Calculated properties

r2SCAN meta-GGA gives a neutral Zn-on-Ti antisite (site 2 of 3) in Ti5MoZn4 (P4/mmm) (40-atom cell) a mean outward shift of the defect site's first shell of neighbours of -0.040 Å and a largest shift of a host atom of 0.116 Å.
r2SCAN meta-GGA gives the La_Sc defect in K2ScRuO6 (potassium scandium ruthenium oxide) (#225) (1 in every 4 substituted) (remark: doubtful) a substitution energy of 2.12 eV.